First-principles data

With PBEsol+DMFT, we obtain for TiIrP [P-62m] a max. long-lived d moment (PM state) of 0.161 μB, a largest instantaneous d-shell magnetic moment of 1.611 μB and a m*/m_band of 1.111.
With r²SCAN, we obtain for YCuW2O8 [P-1] a heat of formation of -2.46 eV per atom.
Calculations on Tl2NaIrF6 [Fm-3m] with HSE06 yield a calculated bandgap energy of 3.60 eV.
With LDA, we obtain for NaCdClBr2 [P21/m] a calculated Eg^dir of 2.901 eV.
With HSE06, we obtain for LaNi4Ga [Cmmm] a lowest zone-center optical phonon frequency (negative if imaginary) of 92.25 cm⁻¹.
With HLE17, we obtain for SrInP [P3m1] a hole conductivity effective mass (directional harmonic mean) of 0.321 m_e.
With SevenNet-l3i5+D3(BJ) (machine-learned potential), we obtain for NaInPbO4 [I-4] a G_VRH of 6.81 GPa, a Young's modulus (Voigt–Reuss–Hill average) of 19.00 GPa, an elastic constant C11 of 39.17 GPa, an elastic constant C12 of 31.92 GPa, an elastic constant C13 of 29.58 GPa and an elastic constant C33 of 28.62 GPa.
Calculations on LuSbO4 [Cmmm] with HSE06 yield a calculated Eg^dir of 3.065 eV and a hole conductivity effective mass (directional harmonic mean) of 2.134 m_e.
With PET-MAD-S 1.6 (machine-learned potential), we obtain for LuTaO4 [P2/c] (+2.4% uniaxial strain along [010], other dimensions held) (remark: without LO-TO splitting) a highest-frequency Γ mode without LO–TO splitting of 785 cm⁻¹.
With vdW-DF-cx, we obtain for tungsten triselenide [Pm-3m] ((001) in-plane biaxial strain of +0.8%) (remark: doubtful) a lowest zone-center optical phonon frequency (negative if imaginary) of -73.50 cm⁻¹.
Calculations on Y4AsP2Se [P2/m] with MACE-MPA-0 (machine-learned potential) yield a heat of formation of -1.72 eV per atom.
With WC, we obtain for scheelite calcium tungstate (remark: doubtful: it includes the strain energy of another functional's geometry) a heat of formation of -2.70 eV per atom. In experiments on it, the formation enthalpy is -387 kcal/mol (298 K).